At the LAK level, Pd3Bi2S2 [R-3m] (remark: doubtful: it includes the strain energy of another functional's geometry) shows an enthalpy of formation of -0.21 eV/atom.